Calculated properties

Q: What does DFT-r2SCAN give for the 21 O atoms (those within 4 Å of the defect) at an O vacancy with one H 4.1 Å away (charge +1; as H on metal; the missing O was bonded to 3 Ga; the metals nearest to the vacant site are Ga at 2.2 Å, Ga at 2.6 Å, Ga at 2.9 Å, Ga at 3.1 Å and Ga at 3.1 Å) in amorphous In-Ga oxide (In:Ga = 1:5) (remark: not checked against measurements; a learned potential made the glass; without the cell's charged background, about 0.2 eV higher per unit of positive charge)?
A: The mean initial-state ΔE_B(O 1s) relative to the same atoms with no defect is -0.04 eV.

Task: estimate the DFT-r2SCAN result for the 11 non-hydroxyl O atoms (those within 4 Å of the defect) at interstitial H (charge -1; as a hydroxyl; nearest metals Zn at 2.4 Å, Zn at 2.4 Å, In at 2.6 Å, In at 2.7 Å and Zn at 2.7 Å) in a-In-Zn-O (cation ratio In:Zn = 1:2) (remark: not checked against measurements; a learned potential made the glass; it may ionize in a larger cell; metals trap two of the electrons, and in HSE06 such forms are almost never as stable as charge +1; includes a lasting rearrangement of the glass; without the cell's charged background, about 0.2 eV higher per unit of positive charge).
Answer: mean initial-state ΔE_B(O 1s) relative to the same atoms with no defect -0.08 eV

Q: What does DFT-r2SCAN give for the 15 O atoms (those within 4 Å of the defect) at an O vacancy (charge +2; the missing O was bonded to 2 Ga and 1 Zn; nearest metals Zn at 2.8 Å, Ga at 2.9 Å, Ga at 3.0 Å, Zn at 3.0 Å and Ga at 3.3 Å) in a-Ga-Zn-O (cation ratio Ga:Zn = 1:2) (remark: not checked against measurements; a learned potential made the glass; includes a lasting rearrangement of the glass; without the cell's charged background, about 0.2 eV higher per unit of positive charge)?
A: The mean initial-state ΔE_B(O 1s) relative to the same atoms with no defect is 0.24 eV.

Task: estimate the DFT-r2SCAN result for the 24 O atoms (those within 4 Å of the defect) at an O vacancy with one H 6.8 Å away (charge +1; as H on metal; the missing O was bonded to 2 In, 1 Ga and 1 Zn; the metals nearest to the vacant site are Zn at 1.9 Å, In at 1.9 Å, Ga at 2.3 Å, In at 2.5 Å and In at 3.4 Å) in amorphous In-Ga-Zn-O (In:Ga:Zn = 3:2:1) (remark: not checked against measurements; a learned potential made the glass; includes a lasting rearrangement of the glass; without the cell's charged background, about 0.2 eV higher per unit of positive charge).
Answer: mean initial-state ΔE_B(O 1s) relative to the same atoms with no defect 0.07 eV

Task: estimate the PBEsol on HSE06 geometries result for the model's 2 O atoms bonded to two Si and one Hf in the amorphous SiO2 on the channel's lower face in a stack of HfO2/SiO2 on Si0.5Ge0.5(001) strained to Si (remark: atoms' shifts narrowly missed their lab check; one small model of the interface; the alloy is an ordered stand-in; includes this model's interface dipole).
Answer: average initial-state O 1s core-level shift relative to the mean binding energy inside the amorphous SiO2 on the top surface of the channel 0.81 eV, minimum O 1s core-electron binding energy (CEBE) shift in the initial-state picture, relative to the mean CEBE inside the amorphous SiO2 atop the channel 0.71 eV and max ΔBE_initial(O 1s) vs. the interior average of a-SiO2 on the upper channel surface 0.92 eV

Task: estimate the DFT-r2SCAN result for the 12 O atoms (those within 4 Å of the defect) at an O vacancy (charge +2; the missing O was bonded to 1 In and 2 Ga; nearest metals Ga at 2.1 Å, Ga at 2.3 Å, In at 3.2 Å, In at 3.4 Å and Ga at 3.5 Å) in amorphous In-Ga-Zn-O (In:Ga:Zn = 1:2:1) (remark: not checked against measurements; a learned potential made the glass; the structure isn't a minimum in HSE06; includes a lasting rearrangement of the glass; without the cell's charged background, about 0.2 eV higher per unit of positive charge).
Answer: mean initial-state ΔE_B(O 1s) relative to the same atoms with no defect 0.19 eV

Q: What does DFT-r2SCAN give for the 11 O atoms (those within 4 Å of the defect) at an O vacancy (charge 0; the missing O was bonded to 3 Ga; nearest metals Ga at 1.4 Å, Ga at 1.7 Å, Ga at 2.0 Å, Ga at 3.3 Å and Ga at 3.7 Å) in amorphous In-Ga-Zn-O (In:Ga:Zn = 1:4:1) (remark: not checked against measurements; a learned potential made the glass; includes a lasting rearrangement of the glass)?
A: The mean initial-state ΔE_B(O 1s) relative to the same atoms with no defect is 0.45 eV.

Task: estimate the DFT-r2SCAN result for the 13 O atoms (those within 4 Å of the defect) at an O vacancy (charge 0; the missing O was bonded to 3 In; nearest metals In at 1.8 Å, In at 2.0 Å, In at 2.5 Å, Zn at 3.4 Å and Ga at 3.5 Å) in amorphous In-Ga-Zn-O (In:Ga:Zn = 2:3:1) (remark: not checked against measurements; a learned potential made the glass).
Answer: mean initial-state ΔE_B(O 1s) relative to the same atoms with no defect 0.06 eV

Task: estimate the DFT-r2SCAN result for the 13 O atoms (those within 4 Å of the defect) at an O vacancy with one H 2.2 Å away (charge -1; as H on metal; the missing O was bonded to 2 Ga and 2 Zn; the metals nearest to the vacant site are Ga at 1.4 Å, Ga at 1.6 Å, Zn at 2.1 Å, Zn at 2.6 Å and Zn at 2.7 Å) in a-Ga-Zn-O (cation ratio Ga:Zn = 1:1) (remark: not checked against measurements; a learned potential made the glass; metals trap two of the electrons; without the cell's charged background, about 0.2 eV higher per unit of positive charge).
Answer: mean initial-state ΔE_B(O 1s) relative to the same atoms with no defect -0.07 eV

Task: estimate the DFT-r2SCAN result for the 11 O atoms (those within 4 Å of the defect) at an O vacancy holding one H (charge +1; as H on metal; the missing O was bonded to 4 In; nearest metals In at 2.1 Å, In at 2.3 Å, In at 2.3 Å, In at 2.5 Å and In at 3.1 Å) in amorphous In-Ga-Zn-O (In:Ga:Zn = 3:1:1) (remark: not checked against measurements; a learned potential made the glass; without the cell's charged background, about 0.2 eV higher per unit of positive charge).
Answer: mean initial-state ΔE_B(O 1s) relative to the same atoms with no defect 0.05 eV